Computed values

α-cristobalite SiO2(101) with 4.9 NH2 per nm², etch step (*O)SiF3 + HF(g) + NH3(g) → *OH + NH3(g) + SiF4(g) (HF breaking the last Si-O back bond, with NH3 as the proton's relay; once the site has reacted with 2 HF), 1.63 nm² cell; rev-vdW-DF2//r2SCAN+rVV10 (remark: not checked against measurements; the surface is metastable, as it has a lower form); co-adsorption energy of both molecules before reaction (negative if bound): -1.26 eV; reaction energy (from the separated reactants to the separated products): 0.26 eV; reaction energy (from the separated reactants to the separated products, at the best site found): -0.08 eV; reaction energy (from the separated reactants to the adsorbed products, before desorption): -0.86 eV